DFT results

[DFT (PBE)] NiPtFe2 [#123], SL with (m, n) = (4, 4): theoretical density = 11.91 g/cm^3, nearest-neighbor distance averaged over all atoms = 2.580 angstrom, unit-cell edge length a = 2.654 angstrom, c lattice constant = 28.94 angstrom, average bond length from Ni to its 12 closest atoms = 2.567 angstrom, average bond length from Pt to its 12 closest atoms = 2.680 angstrom
[r2SCAN meta-GGA] LaYH2O4 [#2], SL with (m, n) = (2, 2): theoretical density = 5.016 g/cm^3, nearest-neighbor distance averaged over all atoms = 1.630 angstrom, unit-cell edge length a = 4.370 angstrom, cell length b = 6.171 angstrom, c lattice constant = 7.594 angstrom, average bond length from La to its 7 closest atoms = 2.478 angstrom
[DFT (PBE)] PdNiSTe [#156]: theoretical density = 7.577 g/cm^3, nearest-neighbor distance averaged over all atoms = 2.540 angstrom, unit-cell edge length a = 3.842 angstrom, c lattice constant = 5.567 angstrom, average bond length from S to its 6 closest atoms = 2.593 angstrom
[rev-vdW-DF2] PbGeZn2O4 [#99], SL with (m, n) = (1, 1): theoretical density = 6.133 g/cm^3, nearest-neighbor distance averaged over all atoms = 2.068 angstrom, unit-cell edge length a = 3.912 angstrom, c lattice constant = 8.394 angstrom, average bond length from Pb to its 4 closest atoms = 2.322 angstrom, average bond length from Ge to its 4 closest atoms = 2.172 angstrom
[DFT (PBE)] PdIrCo2Si4 [#6], SL with (m, n) = (2, 2): theoretical density = 8.323 g/cm^3, nearest-neighbor distance averaged over all atoms = 2.313 angstrom, unit-cell edge length a = 6.105 angstrom, cell length b = 3.210 angstrom, c lattice constant = 10.77 angstrom, interaxial angle β in the conventional cell = 90.00 deg
[DFT (PBEsol)] In2O3 [#164]: theoretical density = 7.461 g/cm^3, nearest-neighbor distance averaged over all atoms = 2.160 angstrom, unit-cell edge length a = 3.427 angstrom, c lattice constant = 6.075 angstrom, average bond length from In to its 7 closest atoms = 2.305 angstrom; vs experiment: In2O3 (cubic, Tl2O3 type, Ia-3): density = 7.143 g/cm³
[r2SCAN meta-GGA] SrSe2 [#139]: theoretical density = 4.412 g/cm^3, nearest-neighbor distance averaged over all atoms = 2.685 angstrom, unit-cell edge length a = 4.189 angstrom, c lattice constant = 10.54 angstrom, average distance between each Se atom and its closest neighbour = 2.427 angstrom
[DFT (PBEsol)] TiAl [P-3m1], 2 + 2 superlattice: theoretical density = 3.789 g/cm^3, nearest-neighbor distance averaged over all atoms = 2.772 angstrom, unit-cell edge length a = 2.921 angstrom, c lattice constant = 8.880 angstrom, average bond length from Ti to its 12 closest atoms = 2.853 angstrom, average bond length from Al to its 12 closest atoms = 2.856 angstrom; vs experiment: TiAl (L1_0, P4/mmm): density = 3.89 g/cm³
[r2SCAN meta-GGA] Th2N2BrCl [#99], SL with (m, n) = (1, 1): theoretical density = 8.143 g/cm^3, nearest-neighbor distance averaged over all atoms = 2.661 angstrom, unit-cell edge length a = 4.088 angstrom, c lattice constant = 7.411 angstrom, average bond length from Br to its 18 closest atoms = 3.611 angstrom, average bond length from Cl to its 18 closest atoms = 3.559 angstrom
[DFT (PBEsol)] Mg3AsP [#164], SL with (m, n) = (2, 2): theoretical density = 2.955 g/cm^3, nearest-neighbor distance averaged over all atoms = 2.622 angstrom, unit-cell edge length a = 4.199 angstrom, c lattice constant = 13.16 angstrom, average bond length from As to its 7 closest atoms = 2.733 angstrom, average bond length from P to its 7 closest atoms = 2.691 angstrom
[DFT (PBEsol)] ZrTaCN [#160]: theoretical density = 10.81 g/cm^3, nearest-neighbor distance averaged over all atoms = 2.223 angstrom, unit-cell edge length a = 3.182 angstrom, c lattice constant = 15.68 angstrom, average bond length from Ta to its 6 closest atoms = 2.216 angstrom
[DFT (PBEsol)] VGeO4 [#113], SL with (m, n) = (2, 2): theoretical density = 5.405 g/cm^3, nearest-neighbor distance averaged over all atoms = 1.902 angstrom, unit-cell edge length a = 4.430 angstrom, c lattice constant = 5.873 angstrom, average bond length from V to its 6 closest atoms = 1.917 angstrom, average bond length from Ge to its 6 closest atoms = 1.904 angstrom